1. non-crystalline SiCN hydrogenated to 39 at.% H (cell formula Si36N22C28H54), reaction Si-C + H2O → Si-OH + H-C of one molecule with one Si-C bond, one representative 1.9 Å Si–C bond, first shell of attacked Si: 1 N + 3 C, of leaving C: 1 H + 3 Si at 104°, 110° and 121° from the bond, values at the reaction saddle point: r²SCAN+rVV10 (remark: the glass is a bond-switching model) Bader charge on the attacked Si atom 2.88 e, q_Bader(leaving C) -1.84 e, Bader effective charge of the O atom originating from the molecule -1.38 e, Bader charge of the transferred hydrogen 0.31 e